Calculated properties

DFT (PBEsol) predicts that Ti4InPb (Amm2) (1 + 1 superlattice) (remark: doubtful: it relaxed to a cell whose proportions differ from the given one's by over 8%) has an average DOS within approximately ±0.4 eV of the Fermi level of 1.122 states/eV per atom. r2SCAN meta-GGA gives ZnRuPt3 (P2/m) (1 + 1 superlattice) an average DOS within approximately ±0.4 eV of the Fermi level of 0.988 states/eV per atom. HSE06 hybrid DFT predicts that CoIrNiPtCu₆ (Pm) (periodic 1/1 multilayer) has an average DOS within approximately ±0.4 eV of the Fermi level of 0.323 states/eV per atom, a spin polarization around the Fermi energy of -16.74 % and a largest atomic spin magnetic moment of 2.262 μ_B. r2SCAN meta-GGA gives Zr₃Ti₃CN₂ (P31m) (periodic 1/1 multilayer) an average DOS within approximately ±0.4 eV of the Fermi level of 0.653 states/eV per atom, a spin polarization around the Fermi energy of -1.54 % and a largest atomic spin magnetic moment of 0.181 μ_B. r2SCAN-L gives Ni₃Sn (P6₃/mmc) an average DOS within approximately ±0.4 eV of the Fermi level of 0.823 states/eV per atom. WC gives NbTiWCo (P4mm) an average DOS within approximately ±0.4 eV of the Fermi level of 0.926 states/eV per atom. DFT (PBEsol) gives Ti2In (Cmcm) an average DOS within approximately ±0.4 eV of the Fermi level of 1.046 states/eV per atom. PBEsol+SOC predicts that MnAl₂Ge (P6₃/mmc) has an average DOS within approximately ±0.4 eV of the Fermi level of 0.538 states/eV per atom. BEEF-vdW predicts that MnPdAl₂ (P4/mmm) has an average DOS within approximately ±0.4 eV of the Fermi level of 0.482 states/eV per atom, a spin polarization around the Fermi energy of -30.57 % and a largest atomic spin magnetic moment of 2.188 μ_B. r2SCAN meta-GGA gives SrMg3Ag2 (P6/mmm) an average DOS within approximately ±0.4 eV of the Fermi level of 0.497 states/eV per atom. vdW-DF3-opt1 gives 3R-NbS₂ an average DOS within approximately ±0.4 eV of the Fermi level of 0.717 states/eV per atom. HSE06 hybrid DFT predicts that SrMgNiPdSi₂ (P2/m) (periodic 1/1 multilayer) has an average DOS within approximately ±0.4 eV of the Fermi level of 0.318 states/eV per atom.